First-principles data

An interstitial ruthenium atom (Ru_i) in 4H-carborundum (4H polytype, charge -1, spin 1/2, about C1 symmetry, nucleus: C with 4 Si at 1.80 to 2.02 Å and 1 Ru at 2.17 Å, 2.17 Å from the atom with the most spin) was studied in r²SCAN on HSE06 geometries (remark: in a test radical the isotropic part was over 25% off the all-electron value), where its ¹³C isotropic hyperfine parameter a_iso equals 5.35 MHz and its dipolar ¹³C hyperfine coupling constant T (A∥ = a_iso + 2T) equals 4.26 MHz.
Within HSE06, a nitrogen–sulfur defect pair (N_C–S_C) in carbon (Fd-3m) (charge 0, spin 1/2, about Cs symmetry, nucleus: C with 4 C at 1.53 to 1.57 Å, 2.89 Å from the atom with the most spin, mean of 2 alike) (remark: this charge is never the stable one) is found to have a ¹³C isotropic hyperfine parameter a_iso of 27.3 MHz, a dipolar ¹³C hyperfine coupling constant T (A∥ = a_iso + 2T) of 0.38 MHz, an integrated spin magnetization in the atom's Voronoi volume of 0.009 electrons and a l = 0 projected spin population in the atom's PAW sphere of 0.004 electrons.